Calculated properties

According to r²SCAN+rVV10, a cluster of 3 Fe atoms on a WS2 monolayer (most stable 3D or vertical isomer) has a shortest Fe-Fe bond length in the cluster of 2.26 Å, a shortest adsorbate–S(surface) distance of 2.14 Å, an overall charge state of the cluster from Bader charge analysis of 0.92 e, a cluster net spin magnetic moment from Hirshfeld analysis of 8.2 Bohr magnetons and a metal–support adhesion energy of the whole cluster, with the free cluster held in its adsorbed shape (positive if bound) of 2.35 eV.